Pt2NiAgCo8 [P2/m], +2% axial strain along [010] at fixed cross-section; GGA-PBEsol; mean distance to the nearest neighbour: 2.461 Å; shortest distance from Ag to its first shell of neighbours: 2.576 Å; longest distance from Ag to its first shell of neighbours: 2.731 Å
AlSbSe [Cm], cell parameters taken from InSbSe; HSE; calculated smallest direct gap: 1.971 eV
TaNbS4 [P-3m1]; LDA; calculated band gap: 0.00 eV
CuTlTe2 [P-4m2]; MACE-MPA-0 (machine-learned potential) (remark: without LO-TO splitting); top optical phonon: 146 cm-1